Computed values

Q: What does harmonic transition-state theory on r2SCAN+rVV10//rev-vdW-DF2 give for the dissociation of adsorbed Rh(CH<sub>2</sub>CHCH<sub>2</sub>)<sub>3</sub> into adsorbed Rh(CH<sub>2</sub>CHCH<sub>2</sub>)<sub>2</sub>(CH<sub>2</sub>CHCH) and H on CH<sub>2</sub>CHCH<sub>2</sub>-precovered Rh(111) (1.9 CH<sub>2</sub>CHCH<sub>2</sub> per nm²) (1.57 nm² cell) (remark: the same calculation in rev-vdW-DF2 missed its lab check on clean surfaces' barriers; the barrier may be far too high, as the path may not begin at the reactant's lowest pose; the slab's lower magnetic state isn't used; may be too fast, as any rise to the separated fragments isn't counted)?
A: The log10 k<sub>f</sub>(200 °C) in s⁻¹ is 2.8, the log10 k<sub>f</sub>(300 °C) in s⁻¹ is 4.7 and the log10 k<sub>f</sub>(400 °C) in s⁻¹ is 6.1.